DFT results

compound	space group	case	method	remark	result
cubic Be₃ZnSe₄	P4̄3m	(110) biaxial strain, ε = +1.5%	GFN1-xTB (tight binding)	-	volume 19.1 Å³/atom
AlPS3	C2/m	-	PET-OMAD-S+D3(BJ) (machine-learned potential)	-	energy of formation -0.63 eV/atom
monoclinic In₃PS₃	Cm	with the lattice vectors of In₃AsS₃	DFT (PBEsol)	without LO-TO splitting	top optical phonon 339 cm-1
YSc2InN4	P4/mmm	+2% biaxial strain in the (001) plane, other dimensions held	SOGGA	doubtful: the gap is so narrow that the bands may be crossed or inverted	calculated smallest direct gap 0.111 eV